First-principles data

ordered In0.5Ga0.5As [P3m1], with the lattice vectors of InGaP2; DFT-PBE; lowest Γ-point phonon frequency excluding acoustic modes (imaginary reported as negative): 25.34 cm^-1
ordered GaP0.8As0.2 [I-4m2]; GFN1-xTB (tight binding); lowest Γ-point phonon frequency excluding acoustic modes (imaginary reported as negative): 60.49 cm^-1